Simulation summary

wurtzite CdS (P63mc) was studied in r2SCAN, where its E_f equals -0.81 eV/atom. In experiments on it, the formation enthalpy is -149 kJ/mol (298 K).
Within HSE06, Ca12Al14O33 (I-4, no. 82) is found to have a highest Γ phonon frequency (with NAC) of 935 cm^-1.